- Hf6Se5S in P-62m, hexagonal: DFT-LDA (remark: doubtful: it includes the strain energy of another functional's geometry) ΔH_mix relative to HfSe (P63/mmc) and HfS (P63/mmc) 9.317 meV atom⁻¹